DFT results

Task: estimate the r²SCAN result for Fe-site Ga (Ga_Fe) in β-FeLiPO4 (1 out of 4).
Answer: unit cell dimension a 5.535 Å, cell parameter along the b axis 8.232 Å, cell length c 6.084 Å, average distance from the dopant site to its 6 nearest neighbors 2.029 Å and ΔV/V (per-atom volumes) -1.678 %

Task: estimate the r²SCAN result for a (10-10) film of WRu5 (about 8 Å thick ({11-20} on the underlying hexagonal axes), with Ir for the outermost Ru).
Answer: work function 4.84 eV

Task: estimate the LAK result for Si-site Al (Al_Si) (site 1 of 10) in SnSi5 (tin silicide) (P3m1, no. 156) (1 out of 30) (remark: doubtful: it includes the strain energy of another functional's geometry).
Answer: substitution energy 0.32 eV

Q: What does GGA-PBEsol give for C substituting for N (site 1 of 3) in YSc4N5 (R-3m) (1 in 15) (remark: doubtful: the moment doesn't fit the electron count, so bands are partly filled on this k-mesh)?
A: The net spin magnetisation per cell is 0.684 Bohr magnetons and the maximum site-projected spin moment is 0.259 Bohr magnetons.

Task: estimate the GGA-PBEsol result for N-site S (S_N) in Zr4N (zirconium nitride) (Pm-3m, no. 221) (1 out of 8).
Answer: density of states N(E) averaged over approximately E_F ± 0.4 eV 0.826 states/eV per atom

Task: estimate the GGA-PBEsol result for a neutral Sc monovacancy (V_Sc) (14-fold site) in Sc4CSb2 (I4/mmm, no. 139) (supercell size: 35 atoms).
Answer: density of states N(E) averaged over approximately E_F ± 0.4 eV 0.656 states/eV per atom

Task: estimate the r²SCAN result for a (100) slab of CuSr2Ge2O7 (P-421m, no. 113) (12.4 Å thick).
Answer: electron affinity χ 3.72 eV

Q: What does LDA give for a (100) slab of MgSeO4 (I-4, no. 82) (5.4 Å thick)?
A: The electron affinity χ is 4.63 eV.

Task: estimate the r²SCAN result for the (10-10) surface of Y3Ni2AuIn3 (P-62m) (13.0 Å film).
Answer: mean nearest-neighbour distance 2.767 Å, z_max − z_min of the slab's atomic positions 11.55 Å and minimum interatomic distance 2.634 Å

Q: What does GAM give for a nanosheet of Nb2MoTe6 (niobium molybdenum telluride) (C2/m, no. 12) (N = 2 layers)?
A: The density of states N(E) averaged over approximately E_F ± 0.2 eV is 0.383 states/eV per atom.

Task: estimate the SevenNet-0 (machine-learned potential) result for Cu2Sb3 (copper antimonide) (R-3c, no. 167) (remark: without LO-TO splitting).
Answer: highest-frequency Γ mode without LO–TO splitting 185 cm-1

Task: estimate the vdW-DF-cx result for Pd2CoNiSn8 intermetallic (I4/mmm, no. 139) (remark: doubtful: it includes the strain energy of another functional's geometry).
Answer: mixing energy relative to PdNiSn4 and PdCoSn4 in the P4/mmm structure 1.114 meV atom⁻¹

Task: estimate the PBEsol+DMFT result for Ta2NbO6 (tantalum niobium oxide) (P42/mnm, no. 136).
Answer: maximum long-time d-shell magnetic moment in the paramagnetic phase 0.386 Bohr magnetons and largest instantaneous d-shell magnetic moment 1.452 Bohr magnetons

Q: What does r²SCAN give for a neutral O interstitial defect (O_i) in Sc2TeS (P63/mmc, no. 194) (supercell size: 32 atoms)?
A: The density of states N(E) averaged over approximately E_F ± 0.4 eV is 0.413 states/eV per atom.

Task: estimate the MS-PBEl result for a (010) slab of In2Cs2As2O (C2/m, no. 12) (10.8 Å thick).
Answer: computed VBM–CBM gap 1.11 eV

Q: What does OFR2 give for Cd-site vanadium in zinc-blende CdS (F-43m, no. 216) (1 out of 16) (remark: doubtful: the moment doesn't fit the electron count, so bands are partly filled on this k-mesh)?
A: The net spin magnetisation per cell is 2.853 Bohr magnetons and the maximum site-projected spin moment is 2.255 Bohr magnetons.

Q: What does HSE06 give for Lu substituting for La in La2Au2Ga (P4/mbm) (1 in 12)?
A: The density of states N(E) averaged over approximately E_F ± 0.4 eV is 0.573 states/eV per atom.

Q: What does HISS give for Ni3Sb2As2 (P21/c, no. 14)?
A: The computed VBM–CBM gap is 0.00 eV.

Q: What does r2SCAN+rVV10 give for Sn-site Sb (Sb_Sn) in SnZnCrSe4 (tin zinc chromium selenide) (Imma, no. 74) (1 out of 4)?
A: The density of states N(E) averaged over approximately E_F ± 0.4 eV is 0.321 states/eV per atom, the degree of spin polarisation around E_F is 35.39 %, the net spin magnetisation per cell is 12.11 Bohr magnetons and the maximum site-projected spin moment is 3.219 Bohr magnetons.

Q: What does r2SCAN+D3(BJ) give for neutral Hf on the Te site (Hf_Te) (site 2 of 3) in Hf2STe3 (C2/m, no. 12) (36-atom simulation cell, with respect to the elemental phases)?
A: The E_form is 4.26 eV.

Q: What does GGA-PBEsol give for Hf4AuS8 (hafnium gold sulfide) (F-43m, no. 216) (remark: without LO-TO splitting)?
A: The highest-frequency Γ mode without LO–TO splitting is 398 cm-1.

Q: What does HISS give for a nanosheet of Pb2FeC6N6 (P-3, no. 147) (N = 2 layers)?
A: The ionization potential (IP) is 5.71 eV.

Task: estimate the r²SCAN result for Zn-site Cu (Cu_Zn) (next to 4 Al and 8 Zn) in Zn3Al intermetallic (P4/mmm, no. 123) (1 out of 24).
Answer: unit cell dimension a 2.768 Å, cell length c 7.672 Å, average distance from the dopant site to its 12 nearest neighbors 2.716 Å and ΔV/V (per-atom volumes) -0.908 %

Q: What does r²SCAN give for the (110) surface of AgCu2 (I4/mmm) (3.8 Å film) (remark: doubtful)?
A: The work function is 4.54 eV.

Task: estimate the r2SCAN+SOC result for neutral Ga on the Al site (Ga_Al) (next to 4 N) in Al2Ga6N5As3 (P1, no. 1) (32-atom simulation cell, with respect to the elemental phases) (remark: doubtful: it includes the strain energy of another functional's geometry).
Answer: E_form 1.51 eV

Q: What does WC give for a (001) slab of VGe (vanadium germanide) (P213, no. 198) (4.8 Å thick)?
A: The work function is 4.03 eV.

Task: estimate the MACE-MPA-0 (machine-learned potential) result for Fe6Co2Pd3Ni intermetallic (P4mm, no. 99).
Answer: G_VRH 65.86 GPa, E_Hill 174.5 GPa, elastic stiffness constant C11 249.2 GPa, elastic stiffness constant C12 84.42 GPa, elastic stiffness constant C13 155.8 GPa and elastic stiffness constant C33 212.6 GPa

Q: What does r²SCAN give for Y3ZrO (R-3m)?
A: The unit cell dimension a is 6.851 Å and the cell length c is 8.386 Å.

Q: What does GGA-PBEsol give for a (11-20) slab of RuCoNi2 intermetallic (P-6m2, no. 187) (3.8 Å thick)?
A: The magnetic moment per atom is 0.83 Bohr magnetons per atom.

Task: estimate the GGA-PBEsol result for perovskite CrCaO3 (remark: not the ground state).
Answer: magnetic moment per atom 0.40 Bohr magnetons per atom

Q: What does HSEsol+SOC give for Ir3Rh5Sn4 intermetallic (Pm, no. 6) (remark: doubtful: it includes the strain energy of another functional's geometry)?
A: The mixing energy relative to Rh2Sn and Ir2Sn in the Pnma structure is -1.164 meV atom⁻¹.

Q: What does HSE06 give for a nanosheet of ZrSnSe4 (zirconium tin selenide)?
A: The density of states N(E) averaged over approximately E_F ± 0.4 eV is 0.081 states/eV per atom.